DFT results

Task: estimate the r2SCAN ΔSCF result for a Zn atom (with a share of the trapped electrons; neighbours O at 1.96, 1.98 and 1.99 Å; nearest metal Zn at 2.34 Å; 4.86 Å from the defect) at interstitial H (charge -1; as a hydroxyl; nearest metals Zn at 2.3 Å, Zn at 2.3 Å, Zn at 2.6 Å, In at 2.6 Å and In at 2.6 Å) in amorphous In-Zn oxide (In:Zn = 1:5) (remark: not checked against measurements; a learned potential made the glass; metals trap two of the electrons, and in HSE06 such forms are almost never as stable as charge +1; without the cell's charged background, about 0.2 eV higher per unit of positive charge).
Answer: ΔBE(Zn 2p) relative to the Zn mean in the defect-free film -0.05 eV

Q: What does r²SCAN give for an ordered alloy formed by replacing 1 out of every 16 Ge atoms with S in germanium (space group #227) (Ge₁₅S (R3m), uncharged cell, stretched in the [111] direction with all other strains free to relax)?
A: The length of the most stretched Ge–S bond at 0% tensile strain is 2.532 angstrom, the length of the most stretched Ge–S bond at 1% tensile strain is 2.566 angstrom, the length of the most stretched Ge–S bond at 2.5% tensile strain is 2.665 angstrom, the length of the most stretched Ge–S bond at 5% tensile strain is 2.830 angstrom, the length of the most stretched Ge–S bond at 7.5% tensile strain is 2.961 angstrom and the length of the most stretched Ge–S bond at 10% tensile strain is 3.084 angstrom.

Q: What does transition-state theory on r2SCAN+rVV10 give for the reaction W-O + H2O → W-OH + H-O of one molecule with one W-O bond in vitreous WO₃ (W–O bond length 1.69 Å (typical site), attacked W coordination 5 O, leaving O coordination 1 W) (remark: not checked against measurements; a learned potential made the glass; its cells are open ones, with large voids; may be several orders of magnitude too high; the search is unsure in glasses with a metal; the attacked bond doesn't fully break; no tunnelling or back reaction)?
A: The log10 of the first-order rate constant in s⁻¹ at 25 °C for a molecule adjacent to the bond is -2.2 and the common logarithm of the rate per bond in s⁻¹ at sorption equilibrium with 1 bar of gas at 25 °C is -2.2.

Task: estimate the one-shot HSE06 on r2SCAN+rVV10 orbitals and geometries result for a Pbcn Hf₀.₅Zr₀.₅O₂ (101) slab in vacuum (8 cation layers) (indices in the a, b, c = 4.9, 5.7, 5.2 Å setting, Hf/Zr alternating plane by plane, adsorbate-free) (remark: not checked against measurements; it may have no barrier to the lower form; only metastable; the k-mesh can miss a band edge).
Answer: electron affinity χ of the lower-E_vac face, referenced to the bulk conduction band minimum 1.63 eV

Task: estimate the HSE result for interstitial O near SiO₂ on Si-strained Si₀.₅Ge₀.₅(001) (2.4 Å deep in the amorphous SiO₂ measured from interface #1, number of Si bonds 2 for charge 0 e and 2 for charge -2 e) (remark: one site in one model; includes a wider rearrangement of the stack; the defect moves or rebonds away from this site; not converged with the cell's size; its depth differs with its charge; this method missed its lab check).
Answer: U_eff (q = -1) -1.28 eV

Q: What does r²SCAN give for a free-standing [100] nanowire (d = 0.47 nm) of dinickel silicide (space group #62) (modeled as a periodic Ni₅Si₃ cell of 8 atoms) (remark: this method missed its lab check on elements' work functions; magnetic here, unlike the bulk, perhaps spuriously)?
A: The work function Φ is 4.61 eV.

Q: What does RPBE-D3//r2SCAN+rVV10 give for DMATMS adsorption on bare NiO(100) (adsorbed as the whole molecule, 0.73 per square nanometre) (remark: not checked against measurements; no Hubbard U)?
A: The adsorption energy, defined as E(adsorbate/surface) − E(surface) − E(free adsorbate) is -1.36 eV.

Task: estimate the optB88-vdW//rev-vdW-DF2 result for the Al(CH₃CH(CH₂)CH₃)2F adsorbate on the Al-terminated ZrAl₃(110) surface (D0₂₃ structure) (remark: the same calculation in rev-vdW-DF2 missed its lab check; some starts fell apart, so it may be short-lived).
Answer: energy of adsorption (negative = exothermic) -1.82 eV and ΔE_f [Al(s), CH₄(g), HF(g), H₂(g) reference] 1.72 eV